Simulation summary

When the band of the symmetric Zr-C stretch of CH bonded to two C and Zr (mixed with the skeletal bend at Zr bonded to five C, two N and O; one mode per cell) at the reacting site after the step O-SiMe3* + ZrCp(NMe2)3 → O-Zr(C5H5)(NMe2)2* + SiMe3(NMe2) (earlier: SiMe3(NMe2) binds at O-H and loses NMe2 as HNMe2) on α-cristobalite SiO2(101) slab bearing 4.9 single silanols (≡Si-OH) per square nanometer of surface (cell area 1.6 nm²) is calculated with rev-vdW-DF2 (remark: such values missed their lab check in r2SCAN+rVV10; the product may have lower forms; less sure, as it couples to atoms that were held), the harmonic vibrational frequency is 319 cm^-1.